Calculated properties

| Formula | Case | Functional | Remark | ΔE_rem (minimum over sites found, any ligands supplied by the surface) [eV] |
|---|---|---|---|---|
| initially clean Si(111)-(2×2) adatom–rest-atom surface after adsorption of 3.9 H atoms per nm² | removal of one surface atom as SiH4(g), 1.53 nm² slab cell | RPBE//r2SCAN+rVV10 | not checked against measurements; an upper bound | 4.18 |
| hydroxylated α-quartz SiO2(0001) with 9.7 geminal silanols per nm², after adsorption of 5.6 HCl per nm² | removal of one surface atom as H2O(g), 1.44 nm² slab cell | r2SCAN+rVV10 | not checked against measurements; an upper bound | 0.86 |
| restructured bare (010) surface of β-Ga2O3 following adsorption of 15.3 molecules of HCl per square nanometer | removal of one surface atom as GaCl3(g), 1.37 nm² slab cell | r2SCAN+rVV10 | not checked against measurements; a rebuilt layer, which a real surface needn't reach; an upper bound | 1.55 |
| 2×1 dimer-reconstructed (100) face of Si0.5Ge0.5, with one Cl bonded to each dimer atom, once it has adsorbed 0.8 × 10¹⁴ O cm⁻² | removal of one surface atom as SiCl(g), 1.23 nm² slab cell | RPBE//r2SCAN+rVV10 | not checked against measurements; a rebuilt layer, which a real surface needn't reach; an upper bound; one random arrangement of the alloy | 4.32 |
| rearranged form of hydroxylated hexagonal La2O3(0001), with OH, after replacing 10.0 OH per nm² by Cl | removal of one surface atom as LaCl3(g), 1.20 nm² cell | RPBE//r2SCAN+rVV10 | not checked against measurements; a rebuilt layer, which a real surface needn't reach; an upper bound | 2.70 |
| fluorinated (111) surface of bixbyite In2O3 with 3.4 bridging F atoms per nm², following adsorption of 3.4 HF per nm² | removal of one surface atom as InF3(g), 1.78 nm² slab cell | RPBE//r2SCAN+rVV10 | not checked against measurements; a rebuilt layer, which a real surface needn't reach; an upper bound | 2.04 |
| O/Ge(100), coverage 9.4 O nm⁻², adsorbed on the clean p(2×2) buckled-dimer reconstruction | removal of one surface atom as GeO(g), 1.28 nm² slab cell | rev-vdW-DF2//r2SCAN+rVV10 | not checked against measurements; a rebuilt layer, which a real surface needn't reach; an upper bound | 2.94 |
| α-Al2O3(0001) (initially bare) after replacement of 5.1 O/nm² with 2 Cl per O | removal of one surface atom as AlCl3(g), 1.37 nm² slab cell | r2SCAN+rVV10 | not checked against measurements; a rebuilt layer, which a real surface needn't reach; an upper bound | 1.38 |
| rearranged form of amorphous HfO2 with F, after replacing 3.3 O per nm² by 2 F each | removal of one surface atom as HfF4(g), 1.20 nm² cell | rev-vdW-DF2//r2SCAN+rVV10 | not checked against measurements; a rebuilt layer, which a real surface needn't reach; an upper bound; one patch of a glass that a learned potential made; the slab may be too thin | 2.58 |
| initially clean amorphous InGaZnO4 after adsorption of 3.4 HBr/nm² | removal of one surface atom as H2O(g), 1.16 nm² slab cell | RPBE//r2SCAN+rVV10 | not checked against measurements; a rebuilt layer, which a real surface needn't reach; an upper bound; one patch of a glass that a learned potential made | 1.07 |
| initially bare Ir(111), after adsorbing 7.9 F per nm² | removal of one surface atom as IrF(g), 0.76 nm² cell | r2SCAN+rVV10 | not checked against measurements; an upper bound | 7.63 |
| initially unpassivated aluminum (100) surface with fluorine adsorbed to an areal density of 6.3 atoms/nm² | removal of one surface atom as AlF(g), 1.27 nm² slab cell | RPBE//r2SCAN+rVV10 | not checked against measurements; a rebuilt layer, which a real surface needn't reach; an upper bound | 2.02 |
| hydroxylated wurtzite ZnO(0001) with 5.6 bridging OH per nm², after replacing 1.8 OH per nm² by F | removal of one surface atom as ZnF2(g), 1.08 nm² slab cell | r2SCAN+rVV10 | not checked against measurements; an upper bound; the polar slab has an unscreened field | 4.69 |
| Cl-substituted rutile SnO2(110) (initially bare, 2.3 O/nm² replaced, 2 Cl per O) | removal of one surface atom as SnCl4(g), 1.29 nm² slab cell | HSE06//r2SCAN+rVV10 | not checked against measurements; an upper bound; sensitive to the slab's thickness | 7.35 |
| initially bare m-ZrO2(-111) after substitution of 3.0 O/nm² by 2 Br per O removed | removal of one surface atom as ZrBr4(g), 1.33 nm² slab cell | rev-vdW-DF2//r2SCAN+rVV10 | not checked against measurements; an upper bound | 5.06 |
| bare AlN(10-10) following fluorine adsorption, 4.3 × 10¹⁴ cm⁻² F added | removal of one surface atom as AlF3(g), 0.93 nm² slab cell | r2SCAN+rVV10 | not checked against measurements; a rebuilt layer, which a real surface needn't reach; an upper bound | 7.46 |